Computed values

[ωB97M-V/SMD//B3LYP-D4 with no outer waters] [Zr(C2H4NO2)(OH)4]- (solvent: water), distorted octahedral, singlet, ligand bound by 1 amine N and 1 carboxyl O; ligand, in any protonation state: glycinate: Zr-O(carboxyl) bond order (Wiberg) = 0.38, Zr–N(amino) WBI = 0.28, lowest Wiberg index between zirconium and a hydroxo ligand = 0.73, largest Zr–hydroxide Wiberg bond order = 0.77